First-principles data

Formula & System & Theory & Remark & Hf 4f7/2 binding energy shift relative to the substrate peak [eV] & Initial-state component of the Hf 4f7/2 binding energy shift with respect to the substrate line [eV] & Hf 4f7/2 core-level shift from the substrate line (final-state part only) [eV] \\
\hline
amorphous HfO$_{2}$ surface with F at an areal density of 6.7 atoms/nm² & surface Hf atom (bonded to 6 O, and to O of the adsorbate; 3.9 Å below the adsorbate-free surface's top heavy atom) beside intact adsorbed HCOOH, θ = 0.84 nm⁻² & r2SCAN ΔSCF on r2SCAN+rVV10 geometries & its lab check passed, but had no case like this; one small patch, and a learned potential made the glass; the surface is metastable, as it has a lower form; at best metastable, as a reacted form is lower; a bond of the surface opens; less sure for a transition metal in a compound & 0.56 & 0.57 & -0.01 \\